Crystal	Symmetry	System	Theory	Density of states within about 0.4 eV of the Fermi level [states/eV per atom]	Energy relative to the unstrained cell [meV/atom]	Shear stress [GPa]
Y12AlSn3	No. 123	shear strain of +2.25% between the [110] and [001] directions	r2SCAN meta-GGA	1.269	1.498	0.750